Computed values

| compound | space group | system | theory | remark | result | measured |
|---|---|---|---|---|---|---|
| Fe4Ni | Fmmm | (001) biaxial strain, ε = -1.5% | DFT (LDA) | - | average volume per atom 10.2 Å³ per atom | - |
| HfTaO4 | R-3m | - | DFT-PBE | - | calculated electronic band gap 0.00 eV | - |
| ordered TiNCl0.5Br0.5 | Pmm2 | - | PBE+D3(BJ) | - | K0 47 GPa | - |
| CdZnTe2 | P3m1 | - | DFT-PBE | - | polycrystalline shear modulus in the Voigt-Reuss-Hill approximation 15.21 GPa; VRH Young's modulus 40.27 GPa; c11 57.09 GPa; c12 30.50 GPa; c13 23.36 GPa | - |
| ordered Sn0.25Ge0.75S0.25Se0.75 | Pmm2 | at 8 GPa | PET-OMat-S (machine-learned potential) | - | average volume per atom 20.9 Å³ per atom | - |
| Ba2SiVS6 | P-3m1 | keeping the Ba2TiVS6 lattice | DFT (LDA) | - | average DOS within approximately ±0.2 eV of the Fermi level 0.401 states/eV per atom | - |
| Sb2Se3 | C2/m | at 2 GPa | PBE+D3(BJ) | - | lattice constant a 14.18 Å; cell parameter along the b axis 3.929 Å; c 8.851 Å; volumetric mass density 6.486 g/cc; average nearest-neighbor distance ⟨dNN⟩ 2.672 Å; Se-site bond distance averaged over the first neighbor shell 2.837 Å | Sb2Se3 (Pnma) at ambient pressure: density = 5.81 g/cm³ (300 K) |
| ordered Ge0.25Sn0.75O2 | P2/m | - | DFT-PBEsol | - | calculated electronic band gap 0.96 eV | - |
| Nb3S4Se2 | - | 2D slab | DFT-PBE | doubtful | workfunction 5.73 eV | - |
| tetragonal PbTiO3 | - | (001) biaxial strain, ε = +3% | DFT-PBEsol | doubtful | c 3.972 Å; volumetric mass density 7.953 g/cc; (001) out-of-plane strain -5.222 % | unstrained PbTiO3 (P4mm): density = 7.9 g/cm³ (single crystal); unstrained PbTiO3 (tetragonal, P4mm): a = 3.904, c = 4.151 Å |
| ordered MoS0.5Se1.5 | P3m1 | under uniaxial strain of +3.6% in the [0001] direction, other dimensions fixed | DFT (r2SCAN) | - | average electron effective mass 0.70 m₀ | - |
| YLaAl2O6 | P-3m1 | - | MACE-MPA-0 (machine-learned potential) | - | heat of formation -3.29 eV/atom | - |
| Li6S2HI | C2 | -3% biaxial strain in the (001) plane | PBEsol+D3 | - | average electron effective mass 0.42 m₀ | - |
| CoNi3Si8 | Pmmm | (001) biaxial strain, ε = -1% | DFT-PBE | - | average volume per atom 13.0 Å³ per atom | - |
| Hg3AsSe4I | P63mc | +1.12% shear deformation between [1-100] and [11-20] | MACE-MPA-0+D3(BJ) (machine-learned potential) | - | E_strain 0.179 meV/atom; shear component of the stress tensor 0.174 GPa | - |
| SrCaSi | Pnma | (001) biaxial strain, ε = -1% | DFT (r2SCAN) | - | distance from strontium to the furthest atom in its first coordination sphere 3.788 Å; (001) out-of-plane strain 0.771 % | - |